We ran optB88-vdW//PBE0-D3(BJ) on the gas-phase reaction AlCl2F → AlCl2 + F (remark: not checked against measurements) and found that its ΔHr(T = 298 K) is 637.3 kJ/mol.
When the ligand redistribution TiI4(g) + AlH3(g) → TiHI3(g) + AlH2I(g) is calculated with PBE0-D3(BJ)//ωB97X-D3(BJ) (remark: not checked against measurements), the ΔHr(T = 298 K) is 22.2 kJ/mol.